DFT results

Bi2PbSe2Te2 in P2/m by N12-SX -> calculated smallest direct gap 0.850 eV
Br5Pb4Sb in C2/m, cell parameters taken from Ba4SbBr5 by HSE06 -> calculated smallest direct gap 0.933 eV, hole mass (harmonic mean over directions) 0.388 m_e
BiCd2GaO6 in R3 by r2SCAN0 -> calculated smallest direct gap 2.508 eV
FrKLuAgCl6 in F-43m by HSE06 -> calculated smallest direct gap 5.552 eV, median energy of the optical transitions 10.75 eV
Al2As3B4PSb2 in Cm, ε = +3% along [010], all other strain components zero by LDA -> calculated smallest direct gap 0.386 eV
ilmenite-type O3TiZn in R-3, +3% biaxial strain in (0001), no Poisson relaxation by HSEsol -> calculated smallest direct gap 4.691 eV; vs experiment: unstrained O3TiZn (R-3): band gap = 3.1 eV
Ag2CaSnTe4 in I-42m by HSE06 -> calculated smallest direct gap 1.416 eV, hole mass (harmonic mean over directions) 0.387 m_e
AgBrSrTe in P4/nmm, cell parameters taken from SrAgTeCl by WC -> calculated smallest direct gap 1.333 eV